Computed values

crystal  symmetry  theory  result
Ni$_3$GaTe$_2$  P6$_3$/mmc, hexagonal  r2SCAN+rVV10  Ni 3d orbital occupancy per atom 8.9; centroid of the occupied Ni 3d PDOS (E$_F$ = 0) -2.09 eV; Ga 4s orbital occupancy per atom 1.3; centroid of the occupied Ga 4s PDOS (E$_F$ = 0) -7.42 eV; Ga 4p orbital occupancy per atom 2.4; Te 5s orbital occupancy per atom 1.8
LaAu$_3$Sn  Cmcm, orthorhombic  DFT (r2SCAN)  formation energy from the elements -0.60 eV per atom